DFT results

Calculations on GaTi2N MAX phase with PET-OMAD-S (machine-learned potential) yield a ΔEf of -1.4 eV atom⁻¹. With MS-PBEl, we obtain for ordered Ta0.5Nb0.5Al3 (P4/mmm, tetragonal) (SL with (m, n) = (1, 1)) a ΔEf of -0.4 eV atom⁻¹. Calculations on NiCoHf2 (P21/m, monoclinic) with GGA-PBEsol yield a ΔEf of -0.5 eV atom⁻¹. With revTPSS, we obtain for Mn2HfP2 (I4/mmm, tetragonal) (remark: doubtful: it includes the strain energy of another functional's geometry) a ΔEf of -0.9 eV atom⁻¹. With WC, we obtain for AuHgCuLa (Amm2, orthorhombic) (SL with (m, n) = (1, 1)) (remark: doubtful: it includes the strain energy of another functional's geometry) a ΔEf of -0.4 eV atom⁻¹. With GGA-PBEsol, we obtain for chalcopyrite ZnSiSb2 a ΔEf of 0.1 eV atom⁻¹. With PET-MAD-S 1.6 (machine-learned potential), we obtain for Cu2AgBr4 (P-42m, tetragonal) a ΔEf of -0.5 eV atom⁻¹. Calculations on Mg2YLuAu4Zn4 (P2/c) (2 + 2 superlattice) with r2SCAN meta-GGA yield a ΔEf of -0.6 eV atom⁻¹. Calculations on InScTe2 (P-3m1, trigonal) (SL with (m, n) = (1, 1)) with HSE06 hybrid DFT (remark: doubtful: it includes the strain energy of another functional's geometry) yield a ΔEf of -1.0 eV atom⁻¹. With PET-MAD-S 1.6 (machine-learned potential), we obtain for Ba2Ag2BiSb (P-3m1) (2 + 2 superlattice) a ΔEf of -0.9 eV atom⁻¹. Calculations on PbZnSbF (P4/nmm) with PET-MAD-S 1.6 (machine-learned potential) yield a ΔEf of -1.0 eV atom⁻¹. With PET-OMat-S (machine-learned potential), we obtain for Ir3ScB2 (P6/mmm, hexagonal) a ΔEf of -0.6 eV atom⁻¹.